compound, symmetry, expt., theory, G-modulus [GPa], E-modulus [GPa]
Sr2Ni9Zn, "Cmmm, #65", -, r2SCAN, 55, 144
Sc6Se2S, "P-31m, #162", -, r2SCAN+rVV10, 44, 110
WCu63, "Fm-3m, #225", -, r2SCAN, 57, 152
Hf2TiSi2, P4/mbm, -, PBEsol, 105, 258
MgGe(BO3)2, R-3, -, r2SCAN+U, 107, 265
Ni3B, "Pnma, #62", -, r2SCAN, 90, 240
Gd4O4Se3, "Amm2, #38", -, r2SCAN, 35, 94
cubic PbTiO3, -, PbTiO3 (P4mm): Young's modulus 81 GPa (298 K), r2SCAN, 103, 263
GdAuZn2, "Cmcm, #63", -, r2SCAN, 31, 85
USb2O6, C2/m, -, r2SCAN+rVV10, 39, 93
δ-GaSe, P63mc, -, r2SCAN+D4, 19, 47
orthorhombic YNiO3 perovskite, -, -, r2SCAN, 89, 233